At the PBE level, a (001)-oriented film of SnBi (~10 Å thick, outermost Sn replaced by Ga) shows a density of states within about 0.2 eV of the Fermi energy of 0.484 states/eV per atom.
At the PBE0@PBE level, As2Se3 (space group C2/m) shows a calculated band gap of 1.48 eV. As measured, As2Se3 (amorphous) has an optical gap of 1.73 eV (300 K, bulk glass).
At the r2SCAN level, the (101) surface of Th3Si2 (space group P4/mbm) (thickness t = 7.3 Å) shows an E_vac − EF of 3.17 eV.
At the PBE0@PBE level, AgLiS (space group Cmcm) shows a calculated band gap of 3.01 eV.